First-principles data

Q: What does DFT-r2SCAN give for Ag on Bi's site in Aurivillius-phase SrBi2Ta2O9 (Cmc21)?
A: The distance between Ag and its nearest neighbor O in the -2 charge state is 2.39 Å and the displacement of Ag from the lattice site in charge state -2 is 0.12 Å.

Q: What does DFT-r2SCAN give for silver in an interstitial position in tetragonal barium metatitanate (P4mm) (remark: the perfect host is probably unstable at 0 K)?
A: The distance between Ag and its nearest neighbor O in the +3 charge state is 1.97 Å, the distance between Ag and its nearest neighbor O in the +2 charge state is 2.08 Å and the distance between Ag and its nearest neighbor O in the +1 charge state is 2.17 Å.

Task: estimate the DFT-HSE06 result for silver incorporated on the aluminum sublattice in rhombohedral lanthanum aluminium oxide.
Answer: distance between Ag and its nearest neighbor O in the +2 charge state 1.94 Å, displacement of Ag from the lattice site in charge state +2 0.00 Å, distance between Ag and its nearest neighbor O in the +1 charge state 1.95 Å, displacement of Ag from the lattice site in charge state +1 0.00 Å, distance between Ag and its nearest neighbor O in the 0 charge state 2.06 Å and displacement of Ag from the lattice site in charge state 0 0.00 Å

Task: estimate the DFT-r2SCAN result for silver in an interstitial position in bromellite (beryllium monoxide) (remark: the guest may have taken a host atom's site).
Answer: distance between Ag and its nearest neighbor O in the 0 charge state 2.02 Å and distance between Ag and its nearest neighbor O in the -1 charge state 2.02 Å